{"compound": "Hf5NbSi4", "space_group": "#83", "method": "r²SCAN", "mean ε2 over 800–2500 nm (interband only, no Drude term)": 27}
{"compound": "MgCu8In3", "space_group": "#160", "method": "r²SCAN", "mean ε2 over 800–2500 nm (interband only, no Drude term)": 24}
{"compound": "TaWAl6", "space_group": "#123", "method": "r²SCAN", "mean ε2 over 800–2500 nm (interband only, no Drude term)": 16}
{"compound": "Ta4VSi3", "space_group": "#140", "method": "r²SCAN", "mean ε2 over 800–2500 nm (interband only, no Drude term)": 39}